Calculated properties

Formula  Space group  System  Theory  Remark  Result
O-site N in amorphous Ga-Zn mixed oxide ([Ga]:[Zn] = 2:1)  -  site: O, original bonds: O–Ga 1.82 Å, O–Ga 1.95 Å, O–Zn 1.98 Å  HISS  a learned potential made the glass; not checked against measurements, and a related check on crystals missed; one site in one model  transition level (1+/1-) below Ec 1.36 eV; transition level (1+/1-) above Ev 2.76 eV
molecule of O2 occupying an interstice in an amorphous oxide of Ga and Zn in the atomic ratio 5:1  -  adjacent to a void, where the charge 0 state is a triplet O2 molecule with no metal bound to either O  r2SCAN meta-GGA  a learned potential made the glass; not checked against measurements, and a related check on crystals missed; one site in one model  transition level (0/2-) below Ec 0.90 eV; acceptor level (0/1-) below Ec 1.21 eV; double acceptor level (1-/2-) below Ec 0.59 eV
oxygen vacancy in amorphous In–Zn–O (In:Zn = 1:1)  -  sample #6, 162 atoms  HISS  a learned potential made the glass; not checked against measurements  (+2/0) charge transition level below the conduction band minimum, between the most stable site of each charge state -0.03 eV
O interstitial in amorphous In-Ga-O (In:Ga = 1:1)  -  site hosting a peroxo group at defect charge 0, one O having Ga and In neighbors at 2.00 and 2.16 Å respectively, its partner three In at 2.22, 2.34 and 2.53 Å  r2SCAN meta-GGA  a learned potential made the glass; not checked against measurements, and a related check on crystals missed; the RPA puts such levels lower in energy; one site in one model; includes a lasting rearrangement of the glass  transition level (0/2-) below Ec 1.01 eV
O interstitial in amorphous In-Ga-O (In:Ga = 1:5)  -  at the position where it settles into a peroxide moiety at charge 0, one O bridging Ga atoms at 2.00 and 2.09 Å, the other bridging Ga atoms at 1.87 and 1.99 Å  HSE06 (relaxed in HSE06)  a learned potential made the glass; not checked against measurements, and a related check on crystals missed; one site in one model; includes a lasting rearrangement of the glass  acceptor level (0/1-) below Ec 0.83 eV; transition level (0/2-) above Ev 1.84 eV; acceptor level (0/1-) above Ev 2.40 eV
self-trapped holes (a peroxide at charge +2) in amorphous Ga-Zn oxide (Ga:Zn = 1:5)  -  on atoms near (within a few Å of) an O site of the highest valence state, which started with one Ga bond of 1.89 Å and Zn bonds of 2.02, 2.08 and 2.16 Å  HSE06 hybrid DFT  a learned potential made the glass; not checked against measurements, and a related check on crystals missed; one site in one model  transition level (2+/0) below Ec 1.51 eV; transition level (2+/0) above Ev 1.05 eV
ordered Ge0.25Si0.75  P-4m2  Ge-site Fe, chemically ordered alloy  DD-RSH-CAM  less sure for a partly filled d or f shell; this method missed its lab check  acceptor level (0/1-) below Ec 0.26 eV
interstitial H in amorphous In-Sc oxide (In:Sc = 5:1)  -  mean over sites  DD-PBE0  a learned potential made the glass; not checked against measurements  Ec − E(+1/-1) (q = -1: hydride only) -0.71 eV
N_O defect in a-In-Ga-Zn-O with a cation ratio of In:Ga:Zn = 2:1:3  -  substitutional on O, original coordination Ga 1.86 Å / Zn 1.95 Å / Ga 1.95 Å  HISS  a learned potential made the glass; not checked against measurements, and a related check on crystals missed; a single hole may be bound too weakly; one site in one model  donor level (1+/0) below Ec 0.33 eV; donor level (1+/0) above Ev 2.79 eV
O-site N in amorphous Ga-Zn mixed oxide ([Ga]:[Zn] = 1:1)  -  site: O, original bonds: O–Ga 1.85 Å, O–Ga 1.89 Å, O–Zn 1.97 Å  HISS  a learned potential made the glass; not checked against measurements, and a related check on crystals missed; a single hole may be bound too weakly; one site in one model; includes a lasting rearrangement of the glass  acceptor level (0/1-) below Ec 1.87 eV; acceptor level (0/1-) above Ev 1.89 eV
molecule of O2 occupying an interstice in an amorphous oxide of In and Zn in the atomic ratio 1:3  -  at a site beside a void where it rests at charge 0 as a triplet O2 molecule, with O bonded to Zn at 2.45 Å, In at 2.46 Å, and O bonded to Zn at 2.34 Å  HSE06 hybrid DFT  a learned potential made the glass; not checked against measurements, and a related check on crystals missed; one site in one model  double acceptor level (1-/2-) below Ec 0.30 eV
interstitial H in amorphous In-Ti oxide (In:Ti = 5:1)  -  mean over samples  HSE06 (relaxed in HSE06)  a learned potential made the glass; not checked against measurements; the RPA puts such levels lower in energy; single trapped electrons weren't searched, and may be lower in hybrids  charge transition level ε(+1/-1) below the CBM using the lowest-energy site of each charge state (-1 state restricted to the hydride) -0.85 eV; (+1/-1) charge transition level below the conduction band minimum, between the most stable site of each charge state -0.47 eV
H interstitial in amorphous In-La-O (In:La = 5:1)  -  averaged across sites  r2SCAN meta-GGA  a learned potential made the glass; not checked against measurements; the RPA puts such levels lower in energy  Ec − E(+1/-1) (q = -1: hydride only) -1.06 eV
an interstitial O2 molecule in amorphous In-Ga-Zn oxide (In:Ga:Zn = 1:1:2)  -  mean over sites beside voids  r2SCAN meta-GGA  a learned potential made the glass; not checked against measurements, and a related check on crystals missed  acceptor level (0/1-) below Ec 0.40 eV